Calculated properties

At the hybrid DFT (HSE06) level, Rb₂SiS₃ (space group C2/m) shows an energy of formation of -1.23 eV per atom. At the DFT (r2SCAN) level, Mn₄Co₅Zn (space group P4/mmm) shows a density of 8.37 g/cm³, an energy above competing phases of 97 meV/atom, a cohesive energy of 3.87 eV/atom and a states at Fermi level of 0.76 per eV per atom. According to DFT (r2SCAN), BiAuO2 (space group P63/mmc) has an energy of formation of -0.65 eV per atom. According to DFT (r2SCAN), the (31-1) facet of Ni₃Pd₄ (space group C2/m) has a surface energy of 1.55 J/m². At the r²SCAN+rVV10 level, In4GeBi2Te (space group I-42m) shows a volume of 35.1 Å³ per atom. According to DFT (r2SCAN), Sc₂₄Al₄₀O₉₅S (space group P1) has a volume of 10.0 Å³ per atom. As measured, AgGaSe2 (I-42d) has a density of 5.71 g/cm³ (single crystal) and a cohesive energy of 3.651 eV per atom (mass spectrometry). According to r²SCAN+rVV10, chalcopyrite AgGaSe₂ has a density of 5.68 g/cm³, an energy above competing phases of -29 meV/atom and a cohesive energy of 3.40 eV/atom. At the harmonic phonons (r²SCAN+U+rVV10, with PBEsol+U's Born charges) level, Mg₄NiO₄(OH)₂ (space group P-3m1) shows a lowest optical phonon at Γ (negative if imaginary) by r2SCAN+U of 80 cm⁻¹, a highest phonon at Γ without the LO shift by r2SCAN+U of 3882 cm⁻¹, a lowest phonon among the waves that double the cell (negative if imaginary) by r2SCAN+U of -164 cm⁻¹, a most imaginary phonon (negative, or 0 if there is none) by r2SCAN+U of -164 cm⁻¹ and a top of the phonon spectrum by r2SCAN+U of 3889 cm⁻¹. Measurements on ScS (Fm-3m) find a density of 3.59 g/cm³ (pycnometry). At the r²SCAN+rVV10 level, rock-salt ScS shows a density of 3.65 g/cm³, an energy above competing phases of 14 meV/atom, a cohesive energy of 5.78 eV/atom and a states at Fermi level of 0.50 per eV per atom. At the DFT (r2SCAN) level, the (10-1) facet of Fe₃Al₃Ge₂ (space group P-1) shows a surface energy of 1.23 J/m². According to DFT (r2SCAN), the (311) facet of Ta₅Nb₅Mo₂ (space group C2/m) has a surface energy of 2.48 J/m². According to an optimally tuned hybrid (PBE-based, with a spin-orbit correction), ZnHfN₂ (space group P3m1) has a computed excess of the least direct gap over the band gap, by the optimally tuned hybrid of 0.38 eV. According to DFT (r2SCAN), the (112) surface of Mg2Pd2Ga (space group Immm) has a work function of 4.16 eV. According to hybrid DFT (HSE06), Sr2Hf7O16 (space group R-3) has a computed band gap of 6.14 eV. According to G0W0 from r²SCAN, Sr₆CdSn(BO₃)₆ (space group R-3) has a computed band gap by G0W0 of 6.62 eV. According to hybrid DFT (HSE06), Sm₂C₂Te (space group C2/m) has a density of 7.11 g/cm³ and an energy above competing phases of -56 meV/atom. At the DFT (r2SCAN) level, a neutral Se vacancy (VSe) in Pb₂SiSe₄ (space group P2₁/c) (μ_Se at the Se-rich limit) shows a defect formation energy of 2.14 eV. According to the study of doping limits (r²SCAN, against HSE06's band edges), MgZnS₂ (space group Pna2₁) has a p-type doping limit above the valence-band top of 0.12 eV and a n-type doping limit below the conduction-band bottom of 0.272 eV. According to r²SCAN+U, Ba₂VO₄ (space group I4/mmm) has an energy of formation of -2.94 eV per atom. At the DFT-PBEsol level, LiBa₄CaSi₈B₄O₂₈ (space group Fmm2) shows a volume of 13.3 Å³ per atom. At the RPBE level, the (11-1) facet of CuSn₂Sb₃ (space group Cc) shows a surface energy of 0.32 J/m². At the r²SCAN+rVV10 level, CaPb2TeO6 (space group R-3) shows a bulk modulus of 109 GPa. According to r²SCAN+rVV10, the (011) facet of Ti₃N₂ (space group Immm) has a work function of 3.61 eV. At the HSEsol level, Mg₈Hg₈Cd₁₅ZnSe₃₂ (space group P-4) shows a net moment of 0.00 μB per atom. According to DFT (r2SCAN), BaGa₂O₃S (space group Imm2) has a depth of the self-trapped hole's level of 1.65 eV, a hole self-trapping energy of 0.72 eV and a depth of the level of a hole self-trapped on O of 0.00 eV. According to DFT (r2SCAN), LuMg₈Sb₇F₄₀ (space group P1) (non-spin-polarized) has a volume of 13.6 Å³ per atom. According to the study of a defect in HSE06 (with r²SCAN's lattice and size correction), Ge on Al's site in Al2BiSb (space group I-42d) has a defect's deepest level by HSE06, from the nearer band edge of 0.21 eV and a Ge's donor level below the conduction-band bottom, by HSE06 of 0.21 eV. At the DFT (r2SCAN) level, the (010) facet of MgPd₂In₃ (space group Cmcm) shows a work function of 4.28 eV. According to DFT (r2SCAN), a Cl interstitial (Clᵢ) in InAlO₂ (space group R-3m) (remark: with one O atom pushed out of its site, may include the filling of a band, with the framework broken) has a binding energy of one added Cl atom of -2.90 eV. At the DFT (r2SCAN) level, the (110) surface of Cu8In7RhSe8S8 (space group C2) shows a surface energy of 0.49 J/m². According to r²SCAN+U, Li₄Ni₃Ti₃O₇(TeO₆)(TeO₃) (space group Cm) has a largest atomic moment of 1.67 μB, a magnetisation of 0.00 T and a lead of parallel spins over the best other order of -4 meV per magnetic atom. According to DFT (r2SCAN), Co₁₉Si₈B₄ (space group C2) has a shear modulus of 106 GPa and a Young's modulus of 277 GPa.